## RbKCs2As6 (#42)
r2SCAN meta-GGA results
remark: doubtful: the cell and its end members may not have kept one structure
alloy formation enthalpy from the Fmmm parent compounds CsRbAs3 and CsKAs3: 1.727 meV/atom